Calculated properties

1. amorphous phase of In-Ga-Zn-O with 1:3:2 cation stoichiometry, Ga atom (bonded to 4 O and 1 H; to 4 O without the defect; 1.92 Å from the defect) at interstitial H (charge -1; as H on metal; nearest metals Zn at 1.6 Å, Ga at 1.9 Å, Ga at 2.7 Å, Zn at 2.7 Å and Zn at 3.6 Å): r2SCAN meta-GGA (remark: such values missed their lab check; a learned potential made the glass; usually not the lowest form at this charge) C_Q (e²qQ/h) of ⁷¹Ga -27.5 MHz, asymmetry η$_Q$ of the quadrupole coupling tensor 0.14
2. gaseous Zr(NMe2)2(OH), name: bis(dimethylamido)(hydroxo)zirconium: G0W0@ωB97X-D3(BJ)//ωB97X-D3(BJ) (remark: not checked against measurements) IE of occupied level 19, numbered from the top with degenerate levels merged 26.9 eV, IE of occupied level 20, numbered from the top with degenerate levels merged 29.2 eV, IE of occupied level 21, numbered from the top with degenerate levels merged 34.9 eV, IE of occupied level 22, numbered from the top with degenerate levels merged 36.0 eV
3. reaction NH3* + F* → NH2* + HF* on Ru(0001) precovered with 13.8 O per nm², 1.02 nm² cell: rev-vdW-DF2 (remark: the layer rearranges into a higher form than its reference, and a lower one may exist) length of the breaking N-H bond in the transition state 1.30 angstrom, hydrogen-fluorine distance in the activated complex (bond being formed) 1.12 angstrom, magnitude of the TS imaginary frequency with the slab atoms held fixed 258 cm⁻¹, q$_{ads}$(TS), net Bader charge -0.34 e, zero-point energy correction to the forward activation energy -0.14 eV
4. isolated Cd atom on substrate-free 1T-PtS$_2$ single layer with a cross-layer S vacancy pair on nearest-neighbour top and bottom sites: RPBE on r²SCAN+rVV10 geometries (remark: the same calculation in r2SCAN+rVV10 missed its lab check; the empty opening is metastable) E$_{ads}$ at the most favorable site, referenced to the isolated atom, positive for binding 0.24 eV, energy at the penetration transition state, referenced to the free atom 1.19 eV, energy at the most stable site relative to an adatom on the pristine sheet -0.62 eV, energy at the top of the pass-through path measured from the adatom state on the pristine monolayer 0.81 eV
5. monoclinic HfO2(010) between Mo(110) electrodes with 5.6 more O per nm², Hf atom (bonded to 6 O at 2.02 to 2.18 Å and 1 H at 2.10 Å; bonded to the added H; 5.4 Å into the monoclinic HfO2(010) from the electrode's outer plane) at interstitial H (4.1 Å into the monoclinic HfO2(010) from the electrode's outer plane) in a stack: r2SCAN meta-GGA (remark: one small model of the interface; includes a wider rearrangement of the stack; atoms move off their sites) Hf Bader charge (ground state) 2.68 e
6. amorphous phase of In-Ga-Zn-O with 5:1:6 cation stoichiometry, Zn atom (bonded to 4 O at 1.98 to 2.00 Å), defect-free, quenched sample 7: LAK on r²SCAN geometries (remark: such values missed their lab check; a learned potential made the glass) C_Q (e²qQ/h) of ⁶⁷Zn -13.1 MHz
7. initially bare W(110), then modified (added Cl: 3.5 per nm²), recoil ejection of WCl from the surface, kick along the outward normal to the group WCl as a whole with ligands that it shared with its neighbours, which has 10 W-W and 2 Cl-W bonds to the surface and whose W lies 1.91 Å below the highest atom, 0.85 nm² cell at 0 K, one trajectory after a recoil of 12.74 eV: r²SCAN molecular dynamics change in WCl height from 0 to 16.14 fs 0.530 angstrom, change in WCl height from 0 to 33.46 fs 1.05 angstrom, change in WCl height from 0 to 52.17 fs 1.57 angstrom, change in WCl height from 0 to 71.94 fs 2.04 angstrom, change in WCl height from 0 to 94.35 fs 2.50 angstrom, change in WCl height from 0 to 124.47 fs 3.02 angstrom
8. alpha-Al2O3 in R-3c, Na on Al's site, charge 0, spin 1, about C1 symmetry, nucleus: Al with 6 O at 1.83 to 2.00 Å, 1.86 Å from the atom with the most spin, mean of 2 alike: PBEsol on HSE06 geometries ²⁷Al C$_Q$ -2.16 MHz, Voronoi spin population of the atom -0.003 electrons
9. one V atom on free-standing monolayer 1T-TiS2 with two S vacancies, one in each face and as close as they can be: rev-vdW-DF2 on r²SCAN+rVV10 geometries (remark: the same calculation in r2SCAN+rVV10 missed its lab check; the empty opening is metastable; a lower state that displaces an atom of the sheet isn't counted) E$_{ads}$ at the most favorable site, referenced to the isolated atom, positive for binding 4.83 eV, energy at the most stable site relative to an adatom on the pristine sheet 0.16 eV
10. wurtzite aluminum nitride in P6$_3$mc, Cd-on-Al substitution, charge +1, spin 1, about C1 symmetry, nucleus: Al with 4 N at 1.88 to 1.90 Å, 1.9 Å from the atom with the most spin, mean of 2 alike: r²SCAN on HSE06 geometries (remark: the isotropic part lacks core polarization) ²⁷Al isotropic hyperfine coupling constant -9.19 MHz, ²⁷Al dipolar hyperfine coupling b (A$_∥$ = a$_{iso}$ + 2b) 0.36 MHz
11. α-gallium nitride, Li-on-Ga substitution paired with a Mn-on-Ga substitution, charge 0, spin 1, about Cs symmetry, nucleus: Ga with 4 N at 1.92 to 2.00 Å, 3.18 Å from the atom with the most spin, mean of 2 alike: DD-PBE0 on HSE06 geometries ⁶⁹Ga quadrupolar coupling constant C$_Q$ 25.5 MHz, Voronoi spin population of the atom 0.011 electrons
12. In vacancy in the interface region of Al$_2$O$_3$ on In-terminated InP(001), 1.2 Å into the InP from interface 1, the upper cation-terminated (001) face of InP against Al2O3, at a site bonded to 2 O + 2 P: HSE06 hybrid DFT (remark: one site in one model; this method missed its lab check) effective correlation energy U (negative for negative-U behavior), charge state -2 -0.11 eV
13. chlorine transfer to the surface (SiCl$_4$* → SiCl$_3$* + Cl*) on Si-terminated Mo$_3$Si(110) with an initial Si adatom density of 8.9 nm⁻², 1.35 nm² cell: harmonic transition-state theory on RPBE//rev-vdW-DF2 (remark: may be too fast, as any rise to the separated fragments isn't counted) log10 γ at 300 °C, γ = reaction probability per gas-surface collision -18.5
14. adsorbed HCOOH → adsorbed CHOH + adsorbed O on Ir(111) bearing 2.5 Me-amd ligands per nm², 1.61 nm² cell, Me-amd: N,N'-dimethylacetamidinate: harmonic transition-state theory on optB88-vdW//rev-vdW-DF2 (remark: the same calculation in rev-vdW-DF2 missed its lab check on clean surfaces' barriers) log₁₀ of the forward rate constant k$_f$ (s⁻¹) at 200 °C -0.1, log₁₀ of the forward rate constant k$_f$ (s⁻¹) at 300 °C 1.8, log₁₀ of the forward rate constant k$_f$ (s⁻¹) at 400 °C 3.1, log10 of the reverse reaction rate per site in s⁻¹ at unit coverages and 300 °C 8.0
15. ordered Hf$_{0.5}$Zr$_{0.5}$O$_2$ in Pc, Al-on-Zr substitution paired with the H interstitial, polar orthorhombic phase, Hf and Zr in alternate (001) planes, charge -1, spin 1/2, about C1 symmetry, nucleus: O with 2 Zr at 2.11 to 2.30 Å and 2 Hf at 2.13 to 2.17 Å, 2.3 Å from the atom with the most spin: HSE06 hybrid DFT (remark: this charge is never the stable one) smallest-magnitude principal value of the ¹⁷O hyperfine tensor -0.64 MHz, principal component of A(¹⁷O) with the second-largest magnitude -1.42 MHz, ¹⁷O A-tensor eigenvalue of largest magnitude -19.3 MHz, A$_{iso}$^core(¹⁷O) 3.85 MHz
16. CH$_3$ adsorbed on silicon-terminated NbSi$_2$(10$\bar{1}$2) after deposition of 15.6 at./nm² of silicon, 1.53 nm² cell: RPBE//rev-vdW-DF2 (remark: the same calculation in rev-vdW-DF2 missed its lab check on clean surfaces; the surface itself rearranges; the layer rearranges into a lower form than its reference; an adsorbed state may be short-lived; the layer has a lower arrangement that the search missed; the layer is metastable) E$_{ads}$ (negative if bound) -2.42 eV, ΔΔE_ads vs. clean surface (positive = weaker binding) -0.39 eV
17. the transition state of the gas-phase protolysis Nb(OH)2Cl3 + H2O → Nb(OH)3Cl2 + HCl, singlet path: ωB97X-D3(BJ) magnitude of the imaginary wavenumber 364 cm⁻¹, Hirshfeld charge of the first reactant fragment 0.06 e
18. Σ41 (540)[001] symmetric tilt grain boundary in fcc Au: r²SCAN + Landauer transport (remark: this method missed its lab check; may depend on the cell's size) resistance-area product 0.100 fΩ m², mean electron reflection probability 8.26 %, areal Landauer conductance 0.8261 ×10¹⁵ S/m²
19. amorphous In$_2$O$_3$, O atom (bonded to 4 In; 3.48 Å from the defect) (the higher in coupling of 2 such) at an O vacancy (charge +2; the missing O was bonded to 3 In; nearest metals In at 2.2 Å, In at 2.3 Å, In at 2.4 Å, In at 3.1 Å and In at 3.2 Å): HSE06 on r²SCAN geometries (remark: such values missed their lab check; a learned potential made the glass; the sign means little, as η is near 1) NQCC C_Q for ¹⁷O 2.59 MHz
20. In-Zn-O in the amorphous phase (In:Zn at. ratio 1:2), In atom (bonded to 5 O; to 6 O without the defect; 3.42 Å from the defect) at an O vacancy with two H 4.3 Å away (charge 0; as two H on metals; the missing O was bonded to 4 In; the metals nearest to the vacant site are In at 2.2 Å, In at 2.7 Å, In at 2.7 Å, In at 2.9 Å and Zn at 3.0 Å): HSE06 on r²SCAN geometries (remark: such values missed their lab check, which had only other elements; a learned potential made the glass; includes a lasting rearrangement of the glass) nuclear quadrupole interaction constant C_Q(¹¹⁵In) 273 MHz
21. boron arsenide in F$\bar{4}$3m, under a constant hydrostatic tension of 2 GPa, in shear on (111) along [11-2], other stresses relaxed, stress and strain counted from the hydrostatic state: HSE06 on r²SCAN geometries (remark: on a coarse k-mesh that may miss the band edges) band gap at the r2SCAN maximum stress 0.00 eV
22. bare (0001) β-Si$_3$N$_4$, C atom (bonded to 3 H and C; 2.3 Å above the adsorbate-free surface's top heavy atom) of intact adsorbed SiH2(NEt2)2, coverage 0.67 per nm²: PBEsol ΔSCF on r²SCAN+rVV10 geometries (remark: its lab check passed, but had no case like this; the surface is metastable, as it has a lower form; partly dissociated, with a bond stretched by over 18%; at best metastable, as a reacted form is lower) E$_B$(C 1s) (adsorbate-free surface E$_{vac}$ = 0, calibrated to one experimental line) 289.94 eV
23. monoclinic hafnium oxide, Ba-on-Hf substitution paired with a F-on-O substitution, in its lowest form at each charge: HSE06 hybrid DFT (remark: a charge isn't stable at this strain; not checked against measurements) change in defect formation energy at +2% biaxial strain in the (001) plane for charge state -3, with the Fermi level at the VBM -711 meV
24. intergranular diffusion of tungsten along the Σ5(210)[001] symmetrical tilt boundary of bcc molybdenum: DFT (PBEsol) (remark: the same calculation in r2SCAN missed its lab check; may depend on the cell's width) energy of the W–vacancy complex on Mo sites above the most stable W configuration there 0.61 eV